CuPt-ordered Ga2SbAs [R3m] by CHGNet 0.3.0 (machine-learned potential) → volume 27 Å^3/atom
Mn2Ir4HgGe [R-3m], +1.5% (0001) biaxial strain by DFT (LDA) → net magnetic moment μ 1.0 μB/atom
Ta3Ge4Si2 [C222], uniaxially strained by +2% along [001] by DFT (r2SCAN) → volume 16 Å^3/atom
SnGeSi6 [Cm], Cm order with 67% unlike pairs by PET-OMat-S (machine-learned potential) → total energy with respect to the P-42m-ordered phase -4.712 meV atom⁻¹